First-principles data

Compound  Symmetry  Functional  Remark  Result  observed
chalcopyrite InAgTe2  -  r2SCAN+rVV10  -  bandgap pressure coefficient αP 52.8 meV/GPa; computed band gap volume deformation potential -2.36 eV; computed rate of change of the minimum vertical gap with the natural logarithm of volume -2.36 eV; bulk modulus B 44.7 GPa  bulk modulus = 29.6 GPa (chalcopyrite)
Rb3CrO6H6  No. 167  r2SCAN+U  -  shear modulus of elasticity 14.2 GPa; modulus of elasticity in tension 36.5 GPa; lateral contraction ratio ν 0.29; calculated density 3.36 g cm⁻³; bulk modulus B 27.3 GPa; universal elastic anisotropy (AU) 0.40  -
Ga2CrSb2  No. 72  r²SCAN  -  elastic constant C11 166 GPa; elastic constant C12 40.8 GPa; elastic constant C13 24.5 GPa; elastic constant C22 165 GPa; elastic constant C23 23.5 GPa; elastic constant C33 180 GPa  -
UEr2Sr3As6  No. 12  r2SCAN+rVV10  4f levels left out  hull distance 36 meV/atom; calculated density 6.66 g cm⁻³; E_form (SOC) -1.442 eV/atom  -
Mg8Au2In3  Cmmm  r²SCAN  -  elastic constant C11 82.1 GPa; elastic constant C12 41.9 GPa; elastic constant C13 35.7 GPa; elastic constant C22 59.3 GPa; elastic constant C23 37.5 GPa; elastic constant C33 72.5 GPa  -
Y5Te3  No. 193  r2SCAN+rVV10  -  elastic constant C11 122 GPa; elastic constant C12 57.3 GPa; elastic constant C13 32.0 GPa; elastic constant C33 138 GPa; elastic constant C44 22.4 GPa  -
Ti(CO3)2  P21/c  r²SCAN  -  B/G ratio 1.36; vl 5.22 km/s; speed of sound (transverse waves) 3.18 km/s; average sound speed v_avg 3.51 km/s; Debye temperature θD 461 K; minimum lattice thermal conductivity κ_min 1.3 W/mK  -
Ga2Rh3Ti  No. 123  r²SCAN  -  optical dielectric constant (real part, 633 nm) 4.9; imaginary part of the relative permittivity at 633 nm 20  -